Calculations on KCoNiIn9 (P-6m2) (-1.2% biaxial strain in the (10-10) plane) with PBEsol yield a strain-induced change in total energy of 2.416 meV/atom and an average of the two in-plane principal stresses (tension taken as positive) of -1.171 GPa. With PET-OMAD-S (machine-learned potential), we obtain for tetragonal NbW3 (P4/mmm) (applied [100]–[001] shear of +1.5%) a strain-induced change in total energy of 1.084 meV/atom and a shearing stress (τ) of 1.445 GPa. With r2SCAN, we obtain for trigonal ordered Sn0.25Si0.25Ge0.5 (P3m1) (+1.2% axial strain in the [11-20] direction) a strain-induced change in total energy of 1.302 meV/atom and an applied uniaxial stress (σ > 0 for tension) of 1.351 GPa. With PBEsol, we obtain for monoclinic ordered Sn0.2Ge0.8Se (Cm) (-2% (001) biaxial strain) a strain-induced change in total energy of 5.731 meV/atom and an average of the two in-plane principal stresses (tension taken as positive) of -1.992 GPa.